compound; symmetry; case; method; remark; result
(10-10) Hf3RhPd2Al3 surface; No. 189; d_slab = 18.6 Å; mBEEF; doubtful: it includes the strain energy of another functional's geometry; surface energy 2.01 J/m²
(1 1 0) Ca2Mg3Y surface; No. 123; d_slab = 8.1 Å; HISS; doubtful: it includes the strain energy of another functional's geometry; surface energy 0.74 J/m²
(1 0 1) Ba4CuZn surface; No. 123; d_slab = 11.5 Å; optB86b-vdW; -; density of states within about 0.2 eV of the Fermi level 1.067 states/eV per atom
VIrCuGa; F-43m; (110) surface, 18.9 Å film; optB88-vdW; -; work function 4.97 eV
(11-20) ZrPd2O6 surface; No. 162; d_slab = 5.1 Å; r²SCAN+D3(BJ); -; electron affinity 6.33 eV
(1 0 1) Sr4SnP surface; No. 123; d_slab = 8.7 Å; PBEsol; -; surface energy 0.44 J/m²
(11-20) Co2AgCu surface; No. 160; d_slab = 7.8 Å; PBEsol; -; surface energy 1.73 J/m²
V5Ga3; No. 119; neutral H at an interstitial site, 32-site supercell; WC; -; density of states within about 0.4 eV of the Fermi level 0.761 states/eV per atom
Co2Al3; No. 139; -; PBEsol; -; "elastic constant C13 124.3 GPa; elastic constant C33 207.6 GPa; elastic constant C44 130.8 GPa; largest spin moment on one atom 0.563 μB; Poisson's ratio (Hill average) 0.270; longitudinal speed of sound in a polycrystal 7.131 km/s"
Ag3SbTe4; No. 31; -; HSE06; -; "theoretical widest gap near the Fermi level 0.836 eV; theoretical gap between filled and empty levels 0.248 eV"
Nb4Co5Sb5; No. 82; Ti on the Nb site, site fraction 1/8; r2SCAN; -; largest spin moment on one atom 0.168 μB
(0 1 0) β-silver gallate surface; -; d_slab = 7.1 Å; r²SCAN+rVV10+SOC; doubtful: it includes the strain energy of another functional's geometry; surface energy 1.36 J/m²